DFT results

Formula & Space group & System & Theory & Result \\
\hline
tetragonal CdZnS2 & P-4m2 & -1% uniaxial strain along [110] & LDA & effective mass of electrons 0.14 m₀ \\
orthorhombic Zn3SO2 & Cmc2_1 & - & r2SCAN & unit cell dimension a 10.32 angstrom; unit cell dimension b 5.880 angstrom; lattice parameter c 5.545 angstrom; crystal density 5.138 g/cm3; mean NN distance 2.042 angstrom \\